Within DFT (LDA), Sb substituting for Te (next to 6 Ge) in Ge2As2Te5 [P-3m1] (1 in 20) is found to have a theoretical widest band gap in the vicinity of the Fermi level of 0.218 eV and a theoretical E_gap (HOMO-LUMO) of 0.000 eV.
fluorite-type NiSi₂(111) surface (9.3 Å slab) was studied in DFT-r2SCAN, where its near-Fermi-level density of states (DOS, window half-width ≈ 0.2 eV) equals 0.270 states/eV per atom.
Within PBE+D3(BJ), chalcopyrite CuGaSe₂(110) surface [I4̄2d] (7.9 Å slab) is found to have a theoretical direct gap E_g,dir of 1.185 eV. Experiment gives bulk CuGaSe2 (chalcopyrite, I-42d) a band gap of 1.68 eV (300 K).
Al₃In₅Ga₂As₁₀ [Pm] was studied in DFT-PBEsol, where its enthalpy of mixing ΔH_mix from the Cm end members In₄GaAs₅ and Al₄GaAs₅ equals 6.250 meV/atom.
Cd₂ZnSeTe₂ [P3m1] was studied in mBJ, where its theoretical widest band gap in the vicinity of the Fermi level equals 1.571 eV and its theoretical E_gap (HOMO-LUMO) equals 1.571 eV.
CsCl-type CsI(110) surface (16.5 Å slab) was studied in rSCAN, where its VBM depth below vacuum equals 5.2 eV. When CsI (Pm-3m) is measured, the ionisation energy is 6.4 eV (photoemission threshold).
B-Ta₂O₅(001) surface (8.0 Å slab) was studied in DFT-r2SCAN, where its electron affinity (EA) equals 5.3 eV. In the lab, Ta2O5 (phase not stated) shows an electron affinity of 3.3 eV.
Within DFT-PBEsol, α-Ti(0001) surface [P6₃/mmc] (11.5 Å slab) is found to have a mean nearest-neighbour (NN) spacing of 2.745 Å, a film thickness measured between the outermost atomic centers of 8.955 Å and a closest atom–atom distance of 2.710 Å.